Na2TlInBr4 [Amm2] | r2SCAN+rVV10 | density: 4.81 g/cm3 | energy above the convex hull of competing phases: 32 meV per atom | cohesive energy: 2.94 eV per atom
B2MoTa [Amm2, #38] | r2SCANh | density: 11.59 g/cm3
KNa2Sb [Fm-3m] | DFT (r2SCAN) | density: 2.99 g/cm3 | energy above the convex hull of competing phases: -6 meV per atom | cohesive energy: 1.98 eV per atom
Pd2Sb2Sr [P4/nmm, #129] | DFT (r2SCAN) | density: 7.70 g/cm3 | energy above the convex hull of competing phases: -26 meV per atom | cohesive energy: 3.85 eV per atom | N(E_F): 0.41 per eV per atom